{"compound": "monoclinic MgCd2Sc6In3", "space_group": "C2/m, no. 12", "method": "r2SCAN", "remark": "doubtful: the cell and its end members may not have kept one structure", "mixing enthalpy with respect to P4/mmm MgSc2In and P4/mmm CdSc2In [meV/atom]": 0.545}